First-principles data

DFT-r2SCAN predicts that an H atom (neighbours Ga at 1.56 Å (which has 3 O); nearest O at 2.47 and 2.56 Å) at an O vacancy with one H 3.8 Å away (charge -1; as H on metal; the missing O was bonded to 2 Ga and 1 Zn; the metals nearest to the vacant site are Zn at 1.7 Å, Ga at 1.8 Å, Zn at 2.1 Å, Zn at 2.4 Å and Zn at 2.8 Å) in amorphous Ga-Zn oxide (Ga:Zn = 1:2) (remark: such values missed their lab check, which had only other elements; a learned potential made the glass; metals trap two of the electrons, and in HSE06 such forms are almost never as stable as charge +1) has a quadrupolar coupling C_Q(²H) of 0.079 MHz and a ηQ of 0.06.
DFT-PBEsol predicts that tantalum volume diffusion in crystalline fcc rhodium (remark: the same calculation in r2SCAN missed its lab check) has a substitutional Ta energy relative to the most stable Ta site there of 0.00 eV and an E(Ta_Rh + V_Rh pair) − E(most stable Ta state there) of 1.94 eV.
rev-vdW-DF2//r²SCAN+rVV10 gives the reaction O(surface) + H2S(g) → S(surface) + H2O(g) on initially bare α-Al2O3(1-102), after replacing 6.6 O per nm² by S (1.22 nm² cell) (remark: not checked against measurements; a rebuilt layer, which a real surface needn't reach) an average reaction energy from zero to this coverage of 0.67 eV and a mean ΔE_rxn from 4.1 nm⁻² up to this coverage of 0.69 eV.
harmonic transition-state theory on rev-vdW-DF2 gives the reaction Ni(iPr-dad)2* → Ni(iPr-dad)* + iPr-dad* on Ni/Si-terminated NiSi(111) precovered with 0.6 iPr-dad per nm² (1.54 nm² cell, iPr-dad: 1,4-diisopropyl-1,4-diazabutadiene) (remark: this method missed its lab check on clean surfaces' barriers; the layer rearranges into a higher form than its reference, and a lower one may exist; any barrier to entering the layer is left out; DFT didn't follow the whole path; may be too fast, as any rise to the separated fragments isn't counted) a log10 of the unblocked reaction probability per gas-surface encounter at 300 °C (no blocking by the layer) of -2.4.